BaCo3V2O8(OH)2 (space group R-3m, rhombohedral) | r2SCAN+U | bulk modulus B 97 GPa